DFT results

Crystal	Symmetry	System	Theory	Remark	Result
Zr₂VAl₃	R3̄m, rhombohedral	-	DFT (PBEsol)	-	lattice parameter a 5.280 Å; unit cell dimension c 12.88 Å
ordered Zr₀.₄Ti₀.₆C	Immm, orthorhombic	Ta at the Ti position (site 2 of 2), 1 in 15	rev-vdW-DF2	-	D(E) averaged from about 0.4 eV below to about 0.4 eV above EF 0.177 states/eV per atom
Ti3MoRu2	P4/mmm	(110) surface, 8.7 Å film	r2SCAN meta-GGA	-	surface energy per unit area 2.7 J/m2
Mo₂PtAl₉	R3, rhombohedral	-	r2SCAN+D3(BJ)-ATM	-	D(E) averaged from about 0.4 eV below to about 0.4 eV above EF 0.369 states/eV per atom
HfSn₂S₃Se₃	-	neutral Sn-on-S antisite (next to 3 Sn) in a sheet, 27-atom cell	HISS	-	theoretical largest energy gap near the Fermi level 0.952 eV; theoretical energy gap between occupied and unoccupied states 0.952 eV
ScHf₂Fe₉	R3̄m, rhombohedral	neutral vacant Hf site, 36-atom cell, from the pure elements	r2SCAN+rVV10	doubtful: it includes the strain energy of another functional's geometry	ΔEf 4.6 eV
Ca₆Ge₂O	P2₁/c, monoclinic	neutral vacant Ca site (site 2 of 3), 36-atom cell, from the pure elements	vdW-DF3-opt2	doubtful: it includes the strain energy of another functional's geometry	ΔEf 1.6 eV
GaAl₅As₄Sb₂	P3m1, trigonal	neutral vacant As site (site 3 of 4), 48-atom cell	r2SCAN+rVV10	doubtful: the moment doesn't fit the electron count, so bands are partly filled on this k-mesh	net spin magnetization integrated over the cell 0.778 μB; maximum site-projected spin moment 0.085 μB